At the HSE06 level, BeTlSbCl6 (space group P3) shows an electron effective mass of 1.33 m_e.
At the r2SCAN level, the point defect Bi_W (site 3 of 3) in HfW3N2 (hafnium tungsten nitride) (space group P4mm) (4.17% Bi doping) shows a density of states within about 0.4 eV of the Fermi level of 0.283 states/eV per atom.
At the r2SCAN level, the point defect Lu_Sr in SrS3 (strontium sulfide) (space group Aea2) (25% Lu doping) shows a lattice constant a of 6.784 Å, a lattice constant b of 8.080 Å, a lattice constant c of 6.985 Å, a mean distance from the doped site to its 9 nearest neighbours of 2.994 Å and a change in volume per atom of -4.961 %.
At the rVV10 level, the point defect V_S⁰ (next to 2 Cu and 1 S) in AgCuS6 (silver copper sulfide) (space group P-1) (32-atom supercell) shows a density of states within about 0.4 eV of the Fermi level of 0.350 states/eV per atom.